DFT results

With DFT-HSE06, we obtain for Bi3SbV4O16 (P2) a heat of formation of -2.0 eV/atom.
Calculations on Cs$_{2}$BaCd$_{2}$O$_{4}$ (C2/m) with DFT-PBEsol yield a heat of formation of -1.5 eV/atom.